First-principles data

[HISS] Sc3SiSe, thin (100)-oriented layer, ~15 Å thick, indexed on the ordered crystal's axes, outermost Sc replaced by Fe: computed energy gap = 0.0 eV
[DD-r2SCANH] AcLa2O4I (space group P4/mmm): computed energy gap = 4.7 eV
[HSEsol] Ag3Zn4Al4 (space group P-1), (100) surface, 14.1 Å film: computed energy gap = 0.0 eV
[HSE] intermetallic AgCu2Al4 (space group R-3m), (0001)-oriented surface, 15.3 Å slab: computed energy gap = 0.0 eV